amorphous InGaO_x (In/Ga = 1/2), O atom (bonded to 4 Ga at 1.83 to 2.10 Å), defect-free quenched configuration #8 by LAK on r2SCAN geometries (remark: such values missed their lab check; a learned potential made the glass) -> ¹⁷O quadrupole coupling constant (C_Q) -2.73 MHz
amorphous GaZnO_x (Ga/Zn = 1/5), O atom (bonded to 1 Ga and 3 Zn at 1.86 to 2.14 Å), defect-free quenched configuration #6 by LAK on r2SCAN geometries (remark: such values missed their lab check; a learned potential made the glass) -> ¹⁷O quadrupole coupling constant (C_Q) -1.50 MHz
amorphous InZnO_x (In/Zn = 2/1), O atom (bonded to 3 In and 1 Zn; 3.23 Å from the defect) at an O vacancy (charge +2; the missing O was bonded to 1 In and 3 Zn; nearest metals Zn at 1.8 Å, Zn at 2.0 Å, In at 2.7 Å, Zn at 2.7 Å and In at 3.3 Å) by r²SCAN (remark: such values missed their lab check; a learned potential made the glass) -> ¹⁷O quadrupole coupling constant (C_Q) -2.88 MHz, quadrupolar asymmetry parameter ηQ 0.35
amorphous InZnO_x (In/Zn = 1/5), O atom (bonded to 4 Zn; 3.84 Å from the defect) at interstitial H (charge -1; as a hydroxyl; nearest metals Zn at 2.5 Å, Zn at 2.5 Å, Zn at 2.6 Å, Zn at 2.7 Å and In at 2.9 Å) by LAK on r2SCAN geometries (remark: such values missed their lab check; a learned potential made the glass; it may ionize in a larger cell; metals trap two of the electrons, and in HSE06 such forms are almost never as stable as charge +1; includes a lasting rearrangement of the glass) -> ¹⁷O quadrupole coupling constant (C_Q) 2.81 MHz
amorphous phase of In-Ga-Zn-O with 3:1:1 cation stoichiometry, O atom (bonded to 1 In and 2 Ga; 3.04 Å from the defect) at an O vacancy holding two H (charge 0; as two H on metals; the missing O was bonded to 1 In and 2 Ga; nearest metals Ga at 2.0 Å, Ga at 2.2 Å, In at 2.7 Å, In at 3.4 Å and In at 3.6 Å) by r²SCAN (remark: such values missed their lab check; a learned potential made the glass) -> ¹⁷O quadrupole coupling constant (C_Q) 5.55 MHz, quadrupolar asymmetry parameter ηQ 0.36
amorphous InGaO_x (In/Ga = 2/1), O atom (bonded to 3 In and 1 Ga at 1.90 to 2.39 Å), defect-free quenched configuration #8 by r2SCAN with semicore states (remark: such values missed their lab check; a learned potential made the glass) -> ¹⁷O quadrupole coupling constant (C_Q) -3.40 MHz
amorphous GaZnO_x (Ga/Zn = 2/1), O atom (bonded to 3 Ga; 2.71 Å from the defect) at an O vacancy (charge 0; the missing O was bonded to 2 Ga and 1 Zn; nearest metals Ga at 1.4 Å, Ga at 1.7 Å, Zn at 2.3 Å, Ga at 3.1 Å and Ga at 3.1 Å) by LAK on r2SCAN geometries (remark: such values missed their lab check; a learned potential made the glass) -> ¹⁷O quadrupole coupling constant (C_Q) 4.27 MHz
amorphous GaZnO_x (Ga/Zn = 1/2), O atom (bonded to 1 Ga and 2 Zn at 1.79 to 1.97 Å), defect-free quenched configuration #3 by r2SCAN with semicore states (remark: such values missed their lab check; a learned potential made the glass) -> ¹⁷O quadrupole coupling constant (C_Q) 3.34 MHz
amorphous In-Ga-Zn oxide (In:Ga:Zn = 4:1:1), O atom (bonded to 1 In, 1 Ga and 1 Zn at 1.82 to 2.23 Å), defect-free, quenched sample 7 by LAK on r2SCAN geometries (remark: such values missed their lab check; a learned potential made the glass) -> ¹⁷O quadrupole coupling constant (C_Q) 5.52 MHz
amorphous phase of In-Ga-Zn-O with 1:4:1 cation stoichiometry, O atom (bonded to 3 Ga; 3.55 Å from the defect) at an O vacancy (charge +2; the missing O was bonded to 2 Ga and 1 Zn; nearest metals Ga at 2.2 Å, Zn at 2.5 Å, Ga at 2.9 Å, Ga at 3.0 Å and Ga at 3.2 Å) by r²SCAN (remark: such values missed their lab check; a learned potential made the glass; includes a lasting rearrangement of the glass) -> ¹⁷O quadrupole coupling constant (C_Q) 5.54 MHz, quadrupolar asymmetry parameter ηQ 0.07
amorphous phase of In-Ga-Zn-O with 1:2:1 cation stoichiometry, O atom (bonded to 1 In, 2 Ga and 1 Zn; 2.79 Å from the defect) at an O vacancy holding one H (charge +1; as H on metal; the missing O was bonded to 1 In and 2 Ga; nearest metals Ga at 1.8 Å, In at 2.3 Å, Zn at 2.8 Å, Zn at 2.8 Å and Zn at 3.1 Å) by HSE06 on r2SCAN geometries (remark: such values missed their lab check; a learned potential made the glass) -> ¹⁷O quadrupole coupling constant (C_Q) 2.48 MHz
amorphous InZnO_x (In/Zn = 5/1), O atom (bonded to 3 In; 3.79 Å from the defect) at interstitial H (charge +1; as a hydroxyl; nearest metals In at 2.6 Å, In at 2.7 Å, In at 2.7 Å, In at 2.8 Å and In at 2.8 Å) by LAK on r2SCAN geometries (remark: such values missed their lab check; a learned potential made the glass) -> ¹⁷O quadrupole coupling constant (C_Q) 5.35 MHz
amorphous GaZnO_x (Ga/Zn = 5/1), O atom (bonded to 2 Ga and 1 Zn; 3.20 Å from the defect) (the lower in coupling of 2 such) at an O vacancy (charge 0; the missing O was bonded to 2 Ga and 1 Zn; nearest metals Zn at 1.6 Å, Ga at 1.7 Å, Ga at 1.7 Å, Ga at 3.2 Å and Ga at 3.7 Å) by HSE06 on r2SCAN geometries (remark: such values missed their lab check; a learned potential made the glass) -> ¹⁷O quadrupole coupling constant (C_Q) -6.09 MHz
amorphous InGaO_x (In/Ga = 1/1), O atom (bonded to 1 In and 2 Ga; 4.00 Å from the defect) at interstitial H (charge +1; as a hydroxyl; nearest metals Ga at 2.5 Å, In at 2.6 Å, Ga at 2.6 Å, Ga at 2.7 Å and In at 2.8 Å) by HSE06 on r2SCAN geometries (remark: such values missed their lab check; a learned potential made the glass; includes a lasting rearrangement of the glass) -> ¹⁷O quadrupole coupling constant (C_Q) 5.61 MHz
amorphous phase of In-Ga-Zn-O with 2:3:1 cation stoichiometry, O atom (bonded to 2 Ga and 1 Zn; 3.17 Å from the defect) at an O vacancy holding one H (charge +1; as H on metal; the missing O was bonded to 1 In, 2 Ga and 1 Zn; nearest metals Ga at 2.0 Å, Zn at 2.1 Å, In at 2.3 Å, Ga at 2.4 Å and Ga at 3.4 Å) by r²SCAN (remark: such values missed their lab check; a learned potential made the glass; includes a lasting rearrangement of the glass) -> ¹⁷O quadrupole coupling constant (C_Q) 5.28 MHz, quadrupolar asymmetry parameter ηQ 0.44
amorphous phase of In-Ga-Zn-O with 3:2:1 cation stoichiometry, O atom (bonded to 1 In and 2 Ga; to 2 In and 2 Ga without the defect; 2.20 Å from the defect) at interstitial H (charge -1; as a hydroxyl; nearest metals Zn at 2.4 Å, Zn at 2.6 Å, Ga at 2.7 Å, In at 2.7 Å and In at 3.0 Å) by HSE06 on r2SCAN geometries (remark: such values missed their lab check; a learned potential made the glass; metals trap two of the electrons, and in HSE06 such forms are almost never as stable as charge +1; includes a lasting rearrangement of the glass) -> ¹⁷O quadrupole coupling constant (C_Q) 4.50 MHz
amorphous phase of In-Ga-Zn-O with 1:3:2 cation stoichiometry, O atom (bonded to 1 In, 1 Ga and 2 Zn; 2.81 Å from the defect) at an O vacancy holding one H (charge +1; as H on metal; the missing O was bonded to 2 Ga and 1 Zn; nearest metals Ga at 1.8 Å, Ga at 1.9 Å, Zn at 2.2 Å, Ga at 2.9 Å and Zn at 3.4 Å) by HSE06 on r2SCAN geometries (remark: such values missed their lab check; a learned potential made the glass) -> ¹⁷O quadrupole coupling constant (C_Q) 3.62 MHz
amorphous phase of In-Ga-Zn-O with 1:3:6 cation stoichiometry, O atom (bonded to 1 Ga and 3 Zn; 2.96 Å from the defect) at interstitial H (charge +1; as a hydroxyl; nearest metals Ga at 2.5 Å, Zn at 2.6 Å, In at 3.0 Å, Zn at 3.0 Å and Zn at 3.1 Å) by r²SCAN (remark: such values missed their lab check; a learned potential made the glass) -> ¹⁷O quadrupole coupling constant (C_Q) 1.21 MHz, quadrupolar asymmetry parameter ηQ 0.89
amorphous In-Ga-Zn oxide (In:Ga:Zn = 10:1:1), O atom (bonded to 2 In, 1 Ga and 1 Zn; 3.20 Å from the defect) at an O vacancy (charge +2; the missing O was bonded to 4 In; nearest metals In at 2.1 Å, In at 2.4 Å, In at 2.4 Å, In at 2.7 Å and In at 3.6 Å) by HSE06 on r2SCAN geometries (remark: such values missed their lab check; a learned potential made the glass) -> ¹⁷O quadrupole coupling constant (C_Q) -2.12 MHz
amorphous In-Zn oxide (In:Zn = 1:2), O atom (bonded to 5 Zn; to 4 Zn without the defect; 2.93 Å from the defect) at an O vacancy holding one H (charge +1; as H on metal; the missing O was bonded to 5 Zn; nearest metals Zn at 1.9 Å, Zn at 2.0 Å, Zn at 2.1 Å, Zn at 2.4 Å and Zn at 2.5 Å) by r²SCAN (remark: such values missed their lab check; a learned potential made the glass) -> ¹⁷O quadrupole coupling constant (C_Q) 2.70 MHz, quadrupolar asymmetry parameter ηQ 0.73
amorphous Ga-Zn oxide (Ga:Zn = 1:1), O atom (bonded to 1 Ga and 3 Zn; 3.68 Å from the defect) at an O vacancy with one H 2.2 Å away (charge -1; as H on metal; the missing O was bonded to 1 Ga and 3 Zn; the metals nearest to the vacant site are Ga at 1.5 Å, Zn at 1.7 Å, Zn at 1.8 Å, Zn at 2.0 Å and Ga at 3.3 Å) by r²SCAN (remark: such values missed their lab check; a learned potential made the glass; metals trap two of the electrons) -> ¹⁷O quadrupole coupling constant (C_Q) 1.70 MHz, quadrupolar asymmetry parameter ηQ 0.84
amorphous InGaZnO4 of low density (5.24 g/cm³), O atom (bonded to 3 In; to 4 In without the defect; 3.00 Å from the defect) at an O vacancy with one H 3.9 Å away (charge -1; as H on metal; the missing O was bonded to 2 In and 1 Ga; the metals nearest to the vacant site are In at 1.6 Å, In at 2.0 Å, In at 2.9 Å, In at 3.5 Å and Ga at 3.5 Å) by LAK on r2SCAN geometries (remark: such values missed their lab check; a learned potential made the glass; metals trap two of the electrons, and in HSE06 such forms are almost never as stable as charge +1) -> ¹⁷O quadrupole coupling constant (C_Q) 5.15 MHz
amorphous In-Ga oxide (In:Ga = 1:5), O atom (neighbours Ga at 1.92 Å (which has 5 O), In at 2.05 Å (6 O), In at 2.08 Å (6 O); H at 2.19 Å; 2.19 Å from the defect) at interstitial H (charge -1; as H on metal; nearest metals Ga at 1.5 Å, In at 2.3 Å, Ga at 2.3 Å, Ga at 3.5 Å and Ga at 3.5 Å) by r²SCAN (remark: such values missed their lab check; a learned potential made the glass; usually not the lowest form at this charge; includes a lasting rearrangement of the glass) -> ¹⁷O quadrupole coupling constant (C_Q) 5.11 MHz, quadrupolar asymmetry parameter ηQ 0.41
amorphous phase of In-Ga-Zn-O with 2:1:3 cation stoichiometry, O atom (bonded to 1 Ga and 3 Zn; 2.76 Å from the defect) at an O vacancy holding one H (charge -1; as H on metal; the missing O was bonded to 2 In and 1 Ga; nearest metals Ga at 2.0 Å, In at 2.4 Å, In at 2.4 Å, Zn at 3.1 Å and Ga at 3.1 Å) by LAK on r2SCAN geometries (remark: such values missed their lab check; a learned potential made the glass; it may ionize in a larger cell; metals trap two of the electrons, and in HSE06 such forms are almost never as stable as charge +1; includes a lasting rearrangement of the glass) -> ¹⁷O quadrupole coupling constant (C_Q) -2.87 MHz